Calculated properties

[DFT-PBEsol] adsorbate-free Si(111)-2×2 surface with adatoms, band of the antisymmetric As-H stretch of AsH2 bonded to Si (one mode per cell) at the reacting site after the step AsH3(g) → AsH2* + H* (at an adatom and the nearest rest atom (bare Si and bare Si)), in-plane cell area of 1.5 nm² (remark: not checked against measurements; the product may have lower forms): integrated IR absorption intensity per cell, polarised along the surface normal = 0.0 km/mol
[r2SCAN+rVV10] α-cristobalite SiO2(101) with 4.9 single silanols per nm², band of the symmetric Si-N stretch of N bonded to two C and Si (mixed with the Si-C stretch of CH3 bonded to Si; symmetric N-C stretch of CH3 bonded to N; one mode per cell) at the reacting site after the step O-H* + SiMe2(NMe2)2 → O-SiMe(NMe2)2* + CH4, 1.6 nm² cell (remark: not checked against measurements; the product may have lower forms; less sure, as it couples to atoms that were held): integrated IR absorption intensity per cell, polarised along the surface normal = 0.1 km/mol
[DFT-PBEsol] amorphous InGaZnO4 with a surface OH density of 6.9 nm⁻², band of the bend of OH bonded to Mo (mixed with the torsion of OH bonded to Mo; one mode per cell) at the reacting site after the step O-MoO2Cl* + H2O → O-MoO2(OH)* + HCl (earlier: MoO2Cl2 binds at O-H and loses Cl as HCl), in-plane cell area of 1.2 nm² (remark: not checked against measurements; one small patch, and a learned potential made the glass; the product may have lower forms; rough, from few k-points): IIR per cell (in-plane, x + y) = 81 km/mol
[rev-vdW-DF2] amorphous HfO2 with a surface OH density of 6.7 nm⁻², band of the Hf-O stretch of OH bonded to two Hf (one mode per cell) at the reacting site after the step O-H* + HfCl4 → O-HfCl3* + HCl, in-plane cell area of 1.2 nm² (remark: not checked against measurements; one small patch, and a learned potential made the glass; the product may have lower forms; less sure, as it couples to atoms that were held): integrated IR absorption intensity per cell, polarised along the surface normal = 2.8 km/mol
[rev-vdW-DF2] pristine Mo(110), band of the antisymmetric W-F stretch of F bonded to Mo and W (the higher in wavenumber of 2 such; one mode per cell) at the reacting site before the step WF4* → WF3* + F* (earlier: WF6 dissociates at its bond to F, then the fragment gives F to the face), in-plane cell area of 1.1 nm² (remark: not checked against measurements): integrated IR absorption intensity per cell, polarised along the surface normal = 0.1 km/mol
[r2SCAN+rVV10] hydroxylated bixbyite-phase Y2O3(111) with 3.1 × 10¹⁴ bridging OH per cm², band of the Y-O stretch of O bonded to Mo and Y (mixed with the Mo-Cl stretch of Cl bonded to Mo; one mode per cell) at the reacting site after the step O-H* + MoO2Cl2 → O-MoO2Cl* + HCl, in-plane cell area of 1.9 nm² (remark: not checked against measurements; the product may have lower forms): integrated IR absorption intensity per cell, polarised along the surface normal = 7.0 km/mol
[DFT-PBEsol] β-Si3N4(0001) with NH2 and NH coverages of 6.0 and 6.0 nm⁻², band of the symmetric N-H stretch of weakly hydrogen-bonded NH2 bonded to Si (one mode per cell) at the reacting site after the step N-H* + Ru(EtCp)(dmpd) → N-Ru(EtCp)* + Hdmpd (dmpd = 2,4-dimethylpentadienyl), in-plane cell area of 1.5 nm² (remark: not checked against measurements; the product may have lower forms): integrated IR absorption intensity per cell, polarised along the surface normal = 16 km/mol
[rev-vdW-DF2] bare Ag(111), band of the rock of CH3 bonded to Si (the highest in wavenumber of 3 such; 3 modes per cell) at the reacting site after the step SiMe3(NMe2) → SiMe3* + NMe2*, 1.2 nm² cell (remark: not checked against measurements; the product may have lower forms): integrated IR absorption intensity per cell, polarised along the surface normal = 57 km/mol
[DFT-PBEsol] hydroxylated hexagonal La2O3(0001) surface with 10.0 OH/nm², band of the bend of OH bonded to Hf and two La (the 3rd highest in wavenumber of 4 such; one mode per cell) at the reacting site before the step O-HfCl3* + H2O → O-HfCl2(OH)* + HCl (earlier: HfCl4 binds at O-H and loses Cl as HCl), in-plane cell area of 1.2 nm² (remark: not checked against measurements; one of several forms of this termination; less sure, as it couples to atoms that were held): integrated IR absorption intensity per cell, polarised along the surface normal = 2.9 km/mol
[DFT-PBEsol] bare InAs(110), band of the As-Si stretch of Si bonded to As and three C (one mode per cell) at the reacting site after the step SiMe3(NMe2) → SiMe3* + NMe2*, 1.6 nm² cell (remark: not checked against measurements; the product may have lower forms; rough, from few k-points): IIR per cell (in-plane, x + y) = 16 km/mol
[DFT-PBEsol] pristine W(110), band of the antisymmetric C-H stretch of CH3 bonded to N (mixed with the C-H stretch of CH3 bonded to Si and W; 2 modes per cell) at the reacting site after the step SiMe3(NMe2) → SiMe3* + NMe2*, in-plane cell area of 1.1 nm² (remark: not checked against measurements; the product may have lower forms): integrated IR absorption intensity per cell, polarised along the surface normal = 3.4 km/mol
[rev-vdW-DF2] pristine Rh(111), band of the symmetric Rh-C stretch of CH3 bonded to two Rh (one mode per cell) at the reacting site after the step OMe* → O* + CH3* (earlier: OMe is adsorbed alone), in-plane cell area of 1.0 nm² (remark: not checked against measurements; the product may have lower forms): integrated IR absorption intensity per cell, polarised along the surface normal = 0.2 km/mol
[DFT-PBEsol] hydroxylated m-ZrO2(-111) with 4.5 bridging OH/nm², band of the Hf-O stretch of O bonded to Hf and Zr (one mode per cell) at the reacting site before the step O-HfCl3* + H2O → O-HfCl2(OH)* + HCl (earlier: HfCl4 binds at O-H and loses Cl as HCl), in-plane cell area of 1.3 nm² (remark: not checked against measurements): integrated IR absorption intensity per cell, polarised along the surface normal = 58 km/mol
[DFT-PBEsol] clean GaN(10-10), band of the symmetric C-H stretch of CH3 bonded to Si (the higher in wavenumber of 2 such; 2 modes per cell) at the reacting site after the step SiMe3(NMe2) → SiMe3* + NMe2*, in-plane cell area of 1.0 nm² (remark: not checked against measurements; the product may have lower forms; rough, from few k-points): IIR per cell (in-plane, x + y) = 28 km/mol
[DFT-PBEsol] Ru(0001) covered by a quarter monolayer of hcp-hollow O in a (2×2) structure, band of the rock of CH3 bonded to N (mixed with the antisymmetric N-C stretch of CH3 bonded to N; the 2nd highest in wavenumber of 3 such; 12 modes per cell) at the reacting site after the step Hf(NMe2)4 → Hf(NMe2)3* + NMe2*, in-plane cell area of 1.0 nm² (remark: not checked against measurements; the product may have lower forms): integrated IR absorption intensity per cell, polarised along the surface normal = 4.8 km/mol
[DFT-PBEsol] zincblende ZnS(110) surface with one H2S adsorbed per surface Zn atom and 1/3 of the molecules dissociated to SH + H, band of the free S-H stretch of hydrogen-bonded SH2 bonded to Zn (one mode per cell) at the reacting site before the step S-H* + HfCl4 → S-HfCl3* + HCl, in-plane cell area of 1.2 nm² (remark: not checked against measurements; rough, from few k-points): IIR per cell (in-plane, x + y) = 17 km/mol
[DFT-PBEsol] 4H-SiC(0001):OH (1 OH per top Si), band of the Mo-O stretch of O bonded to Mo (mixed with the bend of OH bonded to Si; one mode per cell) at the reacting site after the step O-H* + MoO2Cl2 → O-MoO2Cl* + HCl, in-plane cell area of 1.0 nm² (remark: not checked against measurements; an idealized termination; the product may have lower forms): integrated IR absorption intensity per cell, polarised along the surface normal = 110 km/mol
[r2SCAN+rVV10] pristine Co(0001), band of the symmetric C-H stretch of CH2 bonded to C and S (one mode per cell) at the reacting site after the step EtSH → SEt* + H* (EtSH dissociates at a bond to H), in-plane cell area of 0.8 nm² (remark: not checked against measurements; the product may have lower forms): integrated IR absorption intensity per cell, polarised along the surface normal = 2.0 km/mol
[DFT-PBEsol] bare Si0.5Ge0.5(001)-2×1, band of the wag of SiH2 bonded to C and Si (mixed with the Si-C stretch of CH3 bonded to Si; rock of CH3 bonded to Si; one mode per cell) at the reacting site after the step SiH3CH3(g) → SiH2CH3* + H* (at the two atoms of one dimer (bare Si and bare Si)), in-plane cell area of 2.5 nm² (remark: not checked against measurements; the product may have lower forms): integrated IR absorption intensity per cell, polarised along the surface normal = 11 km/mol
[DFT-PBEsol] bare monoclinic WO3(001), band of the Mo-O stretch of O bonded to Mo (one mode per cell) at the reacting site after the step MoO2Cl2 → MoO2Cl* + Cl*, 1.1 nm² cell (remark: not checked against measurements; the product may have lower forms; rough, from few k-points): IIR per cell (in-plane, x + y) = 120 km/mol
[r2SCAN+rVV10] H-terminated Ge(111) (one H per surface Ge atom), band of the antisymmetric Hf-N stretch of N bonded to two C and Hf (mixed with the rock of CH3 bonded to N; symmetric N-C stretch of CH3 bonded to N; 2 modes per cell) at the reacting site after the step Ge-H* + Hf(NMe2)4 → Ge-Hf(NMe2)3* + HNMe2, in-plane cell area of 1.2 nm² (remark: not checked against measurements; the product may have lower forms): integrated IR absorption intensity per cell, polarised along the surface normal = 0.1 km/mol
[DFT-PBEsol] hydroxylated α-Al2O3(1-102), with 4.1 terminal OH and 4.1 bridging OH per nm², band of the Al-O stretch of OH bonded to Al (one mode per cell) at the reacting site before the step O-H* + SiMe3(NMe2) → O-SiMe3* + HNMe2, 1.2 nm² cell (remark: not checked against measurements): integrated IR absorption intensity per cell, polarised along the surface normal = 22 km/mol